Computed values

* Hf1 Mg1 Pd1 Pt1 (space group F-43m): r²SCAN heat of formation -0.92 eV atom⁻¹
* Au2 Cu1 (space group Pnma): optPBE-vdW (remark: doubtful: it includes the strain energy of another functional's geometry) heat of formation -0.01 eV atom⁻¹
* Mo1 S2 Ta1 Te2 (space group Pm): HSE06 (remark: doubtful: it includes the strain energy of another functional's geometry) heat of formation -0.69 eV atom⁻¹
* RbNa2TaSe4 (space group I-42m): HSE06 heat of formation -1.16 eV atom⁻¹
* Cu4Mg2SiGeSe8 (space group Amm2): PET-OMAD-S+D3(BJ) (machine-learned potential) heat of formation -0.44 eV atom⁻¹
* Ge2 Ru3 Sc3 Si1 (space group P-62m): vdW-DF2 (remark: doubtful: it includes the strain energy of another functional's geometry) heat of formation -0.70 eV atom⁻¹
* Al2 Au8 Mg1 (space group C2/m): HSE06 (remark: doubtful: it includes the strain energy of another functional's geometry) heat of formation -0.33 eV atom⁻¹
* HfTe5 (hafnium pentatelluride) (space group Cm), nanosheet, 1-layer: SevenNet-l3i5 (machine-learned potential) (remark: doubtful: it includes the strain energy of another functional's geometry) heat of formation -0.43 eV atom⁻¹
* Al1 Na1 Si1 (space group P4/nmm): r²SCAN heat of formation -0.15 eV atom⁻¹
* Mn3Pt2Ni5 (space group Pmmm): LDA (remark: doubtful: it includes the strain energy of another functional's geometry) heat of formation 0.10 eV atom⁻¹
* N5 Zr4 (space group I4/m): MS0 (remark: doubtful: it includes the strain energy of another functional's geometry) heat of formation -1.67 eV atom⁻¹
* Al3 Fe1 Sn2 Y3 (space group P-62m): PET-OMat-S (machine-learned potential) heat of formation -0.56 eV atom⁻¹
* Sc3Ir2Zn (space group P4/mmm): MACE-MPA-0 (machine-learned potential) heat of formation -0.82 eV atom⁻¹
* Ba2 Ca7 (space group P-31m): LDA (remark: doubtful: it includes the strain energy of another functional's geometry) heat of formation 0.06 eV atom⁻¹
* Ba1 Ga2 Pt2 Sr1 (space group P-3m1): PET-OMAD-S (machine-learned potential) heat of formation -0.76 eV atom⁻¹
* Au3 Ba1 Si1 (space group R3m): HSE06 (remark: doubtful: it includes the strain energy of another functional's geometry) heat of formation -0.54 eV atom⁻¹
* Nb1 Sn2 (space group I4/mcm): LDA (remark: doubtful: it includes the strain energy of another functional's geometry) heat of formation -0.15 eV atom⁻¹
* As1 Li9 Sb2 (space group Immm): PBEsol+D3(BJ) heat of formation -0.72 eV atom⁻¹
* Br7 Cs1 Lu2 (space group Cmmm): HSE06 heat of formation -2.04 eV atom⁻¹
* TiTaMoCo (space group F-43m): r²SCAN heat of formation -0.19 eV atom⁻¹
* C3 N1 Y8 (space group R-3m): PET-MAD-S 1.6 (machine-learned potential) heat of formation -0.68 eV atom⁻¹
* Ti1 Zn5 Zr4 (space group P4/mmm): PET-OMAD-S (machine-learned potential) heat of formation -0.29 eV atom⁻¹
* B2 Ca1 Pt6 (space group P6/mmm): HSE06 (remark: doubtful: it includes the strain energy of another functional's geometry) heat of formation -0.69 eV atom⁻¹
* CdI2-type hafnium disulfide: r2SCAN+D3(BJ) heat of formation -1.90 eV atom⁻¹
* Ba1 La1 N1 O1 (space group Pca21): r2SCAN+D3(BJ) (remark: doubtful: it relaxed to a cell whose proportions differ from the given one's by over 8%) heat of formation -2.13 eV atom⁻¹
* As7 Cu4 N1 P4 (space group P1): HSE06 (remark: doubtful: it includes the strain energy of another functional's geometry) heat of formation 0.07 eV atom⁻¹
* Ca1 Mg1 P2 Se3 Te3 (space group P1): MACE-MPA-0+D3(BJ) (machine-learned potential) heat of formation -0.59 eV atom⁻¹
* Sr2SnO4 (strontium orthostannate) (space group P42/ncm): LAK (remark: doubtful: it includes the strain energy of another functional's geometry) heat of formation -2.70 eV atom⁻¹
* MoCl4 (molybdenum tetrachloride) (space group C2/m): MS2 (remark: doubtful: it includes the strain energy of another functional's geometry) heat of formation -0.89 eV atom⁻¹; vs experimental value: formation enthalpy = -504.2 kJ/mol (monoclinic, 298 K)
* Al3 N8 Sc4 Y1 (space group R3m): HSE06 (remark: doubtful: it includes the strain energy of another functional's geometry) heat of formation -1.65 eV atom⁻¹
* Ca3 Rh1 Sn3 (space group C2/m): HSE06 (remark: doubtful: it includes the strain energy of another functional's geometry) heat of formation -0.73 eV atom⁻¹
* Pb7Ga2 (space group P-31m): OFR2 heat of formation 0.07 eV atom⁻¹